Simulation summary

| compound | system | method | remark | initial-state O 1s binding-energy shift (relative to its element's mean in the defect-free film) [eV] | initial-state O 1s binding-energy shift (relative to the same atom without the defect) [eV] |
|---|---|---|---|---|---|
| amorphous In-Zn-O with In:Zn = 1:3 | O atom (bonded to 4 Zn; 3.17 Å from the defect) at an O vacancy with one H 2.2 Å away (charge -1; as H on metal; the missing O was bonded to 1 In and 3 Zn; the metals nearest to the vacant site are Zn at 1.6 Å, In at 1.9 Å, Zn at 2.1 Å, Zn at 2.2 Å and Zn at 3.2 Å) | r2SCAN meta-GGA | not checked against measurements; a learned potential made the glass; the structure isn't a minimum in HSE06; it may ionize in a larger cell; metals trap two of the electrons, and in HSE06 such forms are almost never as stable as charge +1; without the cell's charged background, about 0.2 eV higher per unit of positive charge; with the core hole its sign may differ | -0.38 | -0.02 |
| amorphous In-Zn-O with In:Zn = 1:1 | O atom (bonded to 2 In and 2 Zn; 2.98 Å from the defect) at an O vacancy (charge +2; the missing O was bonded to 2 In and 2 Zn; nearest metals In at 2.1 Å, In at 2.2 Å, Zn at 2.4 Å, Zn at 2.7 Å and Zn at 3.3 Å) | r2SCAN meta-GGA | not checked against measurements; a learned potential made the glass; without the cell's charged background, about 0.2 eV higher per unit of positive charge; with the core hole its sign may differ | -0.22 | 0.07 |
| amorphous In-Ga-Zn-O (In:Ga:Zn = 4:1:1) | O atom (bonded to 2 In, 1 Ga and 1 Zn; 3.03 Å from the defect) at an O vacancy holding two H (charge +2; as one H on metal and a hydroxyl; the missing O was bonded to 4 In; nearest metals In at 2.1 Å, In at 2.3 Å, In at 2.5 Å, In at 2.6 Å and Ga at 3.3 Å) | r2SCAN meta-GGA | not checked against measurements; a learned potential made the glass; without the cell's charged background, about 0.2 eV higher per unit of positive charge; with the core hole its sign may differ | 0.27 | 0.28 |
| amorphous In-Ga-O with In:Ga = 1:5 | O atom (bonded to 3 Ga; 3.77 Å from the defect) at interstitial H (charge -1; as a hydroxyl; nearest metals In at 2.5 Å, Ga at 2.6 Å, Ga at 2.6 Å, In at 3.0 Å and Ga at 3.2 Å) | r2SCAN meta-GGA | not checked against measurements; a learned potential made the glass; metals trap two of the electrons, and in HSE06 such forms are almost never as stable as charge +1; without the cell's charged background, about 0.2 eV higher per unit of positive charge; with the core hole its sign may differ | 0.16 | -0.10 |